According to HSE06 on r2SCAN geometries, an In atom (bonded to 5 O; 2.96 Å from the defect) at interstitial H (charge -1; as H on metal; nearest metals Zn at 1.7 Å, Zn at 1.7 Å, Ga at 2.2 Å, In at 2.8 Å and In at 3.0 Å) in glassy InGaZnO4 (remark: such values missed their lab check, which had only other elements; a learned potential made the glass; usually not the lowest form at this charge) has a ¹¹⁵In quadrupolar coupling constant C_Q of 180 MHz.